Al2AuPd2 (P4/mbm, no. 127) / r²SCAN / g(EF) 0.29 per eV per atom
Pb2MgLi6 (P-3m1, no. 164) / r²SCAN / g(EF) 0.18 per eV per atom
MoCr3Rb2F12 (C2/m, no. 12) / r²SCAN+U / g(EF) 0.052 per eV per atom
PdBaAs (P6_3/mmc, no. 194) / r²SCAN+rVV10 / g(EF) 0.61 per eV per atom
Nb2RuIr (P4/mmm) / r²SCAN / g(EF) 1.01 per eV per atom
Au9Ag2Pt (P4/mmm, no. 123) / r²SCAN / g(EF) 0.24 per eV per atom
ZnPd3Ca2As4 (P-4m2, no. 115) / r²SCAN / g(EF) 0.38 per eV per atom
Bi2Pd2Ca (P2_1/m, no. 11) / r²SCAN / g(EF) 0.47 per eV per atom
Ti3CSe (Cmcm, no. 63) / r²SCAN / g(EF) 0.43 per eV per atom
Pt2CoY6 (P2_1/c, no. 14) / r²SCAN / g(EF) 0.81 per eV per atom
In2Sr6O (Fm-3m, no. 225) / r²SCAN / g(EF) 0.70 per eV per atom
Hf3CoC (Cmcm) / r²SCAN / g(EF) 0.53 per eV per atom
AgCu3Pd4 (P4/mmm, no. 123) / r²SCAN / g(EF) 0.38 per eV per atom
Ni2RhS4 (Imma) / r²SCAN / g(EF) 0.51 per eV per atom
CoAgTe2 (R-3m, no. 166) / r²SCAN+rVV10 / g(EF) 0.38 per eV per atom
Mg2CaBa (P4/mmm, no. 123) / r²SCAN / g(EF) 0.77 per eV per atom
Al3Ta4Y2N3 (C2/c, no. 15) / r²SCAN / g(EF) 0.43 per eV per atom
In3Ag2PtY3 (P-62m, no. 189) / r²SCAN / g(EF) 0.52 per eV per atom
YScPt4Ga2 (P-6m2) / r²SCAN / g(EF) 0.50 per eV per atom
Pd9TiZr2 (P4/mmm, no. 123) / r²SCAN / g(EF) 0.19 per eV per atom
RhPdGe2 (Pmn21) / r²SCAN / g(EF) 0.31 per eV per atom
GaCu3Ni (Cmcm, no. 63) / r²SCAN / g(EF) 0.36 per eV per atom
Ga5Ni3Hf2 (Cmc2_1, no. 36) / r²SCAN / g(EF) 0.35 per eV per atom
NiSr6Ba2 (Fm-3m, no. 225) / r²SCAN / g(EF) 0.69 per eV per atom
Sr3Zn3Ga8 (C2/m) / r²SCAN / g(EF) 0.34 per eV per atom
Y11Cu4Zn9 (Cmmm) / r²SCAN / g(EF) 0.69 per eV per atom
Al5Rh6Sc (Cmmm, no. 65) / r²SCAN / g(EF) 0.23 per eV per atom
CaLa3P4 (Pm-3m) / r²SCAN+rVV10 / g(EF) 0.68 per eV per atom
SnMgY2C (P4/mmm, no. 123) / r²SCAN / g(EF) 0.094 per eV per atom
Pd5FeAs (P4/mmm, no. 123) / r²SCAN / g(EF) 0.26 per eV per atom
InY8S4 (I4/m, no. 87) / r²SCAN+rVV10 / g(EF) 0.46 per eV per atom
Cu9Mn3Nd2P7 (P-6, no. 174) / r²SCAN / g(EF) 0.090 per eV per atom